First-principles data

wurtzite GaN with Ca on 25% of the cation sites and Nb on 12.5% of the cation sites (stress-free, one quasi-random Ga30Ca12Nb6N48 cell, single domain) was studied in HSE (remark: the same calculation in r2SCAN+rVV10 missed its lab check), where its d31 equals -2.5 pm/V and its d15 equals -6.9 pm/V.